Q: What does rev-vdW-DF2 give for a monoclinic LaRuSi2(010) slab (P21/m) (slab thickness = 10.2 Å)?
A: The work function Φ is 3.84 eV.

Q: What does r²SCAN give for a tetragonal MgTaRh2(100) slab (I4/mmm) (slab thickness = 4.2 Å)?
A: The work function Φ is 4.29 eV.